DFT results

With LDA + Landauer transport, we obtain for Mn at the [1-10]-tilt Σ11 (113) symmetric grain boundary in fcc Cu (substituting for Cu, 1.18 solute atoms per nm²) (remark: the same calculation in r2SCAN missed its lab check on pure metals' clean boundaries; what a magnetic solute adds depends strongly on the functional; may not be converged) a specific resistance of one spin channel alone (spin up) of 0.140 fΩ m² and a specific resistance of one spin channel alone (spin down) of 0.370 fΩ m².